DFT results

orthorhombic Ac2NiN(010) surface [Cmcm, no. 63], spin-unpolarized by r2SCAN => surface energy 0.52 J/m2
triclinic Y10O9(O2)6 [P-1, no. 2] by HSE06 => computed band gap 5.30 eV